Computed values

rhombohedral LiAgTa2O6 in No. 146, -3% biaxial strain in the (0001) plane
functional: HSE06@PBE
calculated VBM–CBM gap: 4.1 eV

Gd2Au2GaAs in P-6m2
functional: DFT (r2SCAN)
calculated VBM–CBM gap: 0.0 eV